Simulation summary

MnP, slab model of the (100) surface, about 8 Å thick, with boron in place of the outermost phosphorus; LDA; mean distance to the nearest neighbour 2.114 Å; height between the outermost atoms 5.938 Å; distance from a replaced site to the nearest atom of the rest of the film 2.008 Å
delta-Al3Ni2, (0001) face, film thickness 14.6 Å; PBEsol; mean distance to the nearest neighbour 2.415 Å; distance between the film's outermost nuclei 13.07 Å; shortest distance between two atoms 2.406 Å